Al(OH)F2·H2O (C2/m) by r²SCAN+rVV10 → formation energy per atom -2.2 eV/atom